DFT results

Na5FrAs2 (Immm, no. 71) / r2SCAN+rVV10 / conduction-band effective mass: 0.10 m_e